Simulation summary

polar orthorhombic Hf₀.₅Zr₀.₅O₂ (space group Pca2_1) with 6.25% of the cations replaced by Si and 6.25% by Ce, fully relaxed, single Hf₁₄Zr₁₄Si₂Ce₂O₆₄ SQS / PBEsol (remark: not checked against measurements) / one third of the trace of the optical dielectric tensor 5.38
polar orthorhombic ZrO₂ (space group Pca2_1) with 3.12% of the cations replaced by Si and 3.12% by Sn, fully relaxed, single Zr₃₀SiSnO₆₄ SQS / LDA (remark: not checked against measurements) / one third of the trace of the optical dielectric tensor 5.43
vacancy-compensated Pr-doped Pca2₁ HfO₂, Pr on 18.8% of cation sites and vacancies on 4.69% of O sites, fully relaxed, single Hf₂₆Pr₆O₆₁ SQS / PBEsol (remark: not checked against measurements; the polar phase is strongly distorted) / one third of the trace of the optical dielectric tensor 4.99
scandium and molybdenum co-doped tetragonal-phase Hf₀.₅Zr₀.₅O₂ (P42/nmc), at 12.5% and 6.25% of cation sites, respectively, fully relaxed, single Hf₁₃Zr₁₃Sc₄Mo₂O₆₄ SQS / r2SCAN (remark: not checked against measurements) / one third of the trace of the optical dielectric tensor 4.99
tetragonal (P42/nmc) ZrO2 with Pr on 18.8% of the cation sites and compensating vacancies on 4.69% of the O sites, stress-free, one quasi-random Zr26Pr6O61 cell / PBEsol (remark: not checked against measurements; the tetragonal cell is distorted, and is tetragonal only on average; nearer to cubic than to tetragonal) / one third of the trace of the optical dielectric tensor 5.36
monoclinic (P21/c) HfO2 with Sc on 6.25% of the cation sites and Mo on 3.12% of the cation sites, stress-free, one quasi-random Hf29Sc2MoO64 cell / r2SCAN (remark: not checked against measurements) / one third of the trace of the optical dielectric tensor 4.68
polar orthorhombic HfO₂ (space group Pca2_1) with 6.25% of the cations replaced by Y and 6.25% by V, fully relaxed, single Hf₂₈Y₂V₂O₆₄ SQS / r2SCAN+rVV10 (remark: not checked against measurements) / one third of the trace of the optical dielectric tensor 4.93
yttrium and phosphorus co-doped tetragonal-phase Hf₀.₅Zr₀.₅O₂ (P42/nmc), at 6.25% and 6.25% of cation sites, respectively, fully relaxed, single Hf₁₄Zr₁₄Y₂P₂O₆₄ SQS / r2SCAN+rVV10 (remark: not checked against measurements; the tetragonal cell is distorted, and is tetragonal only on average) / one third of the trace of the optical dielectric tensor 4.71
polar orthorhombic HfO₂ (space group Pca2_1) with 12.5% of the cations replaced by Y and 6.25% by W, fully relaxed, single Hf₂₆Y₄W₂O₆₄ SQS / r2SCAN+rVV10 (remark: not checked against measurements) / one third of the trace of the optical dielectric tensor 4.78
monoclinic (P21/c) HfO2 with Sc on 3.12% of the cation sites and P on 3.12% of the cation sites, stress-free, one quasi-random Hf30ScPO64 cell / r2SCAN+rVV10 (remark: not checked against measurements) / one third of the trace of the optical dielectric tensor 4.47
P42/nmc ZrO₂ with Se replacing 3.12% of the anions, Zr₃₂O₆₂Se₂ supercell, zero stress / LDA (remark: not checked against measurements; the tetragonal cell is distorted, and is tetragonal only on average; the cell is held, and may deform if free) / one third of the trace of the optical dielectric tensor 5.83
tetragonal (P42/nmc) HfO2 with Ba on 6.25% of the cation sites and compensating vacancies on 3.12% of the O sites, clamped to the polar phase's (001) plane at -2% biaxial strain, in its own lowest orientation, one quasi-random Hf30Ba2O62 cell / r2SCAN (remark: not checked against measurements; the tetragonal cell is distorted, and is tetragonal only on average) / one third of the trace of the optical dielectric tensor 4.65
magnesium and tantalum co-doped tetragonal-phase ZrO₂ (P42/nmc), at 6.25% and 12.5% of cation sites, respectively, fully relaxed, single Zr₂₆Ta₄Mg₂O₆₄ SQS / r2SCAN+rVV10 (remark: not checked against measurements) / one third of the trace of the optical dielectric tensor 5.06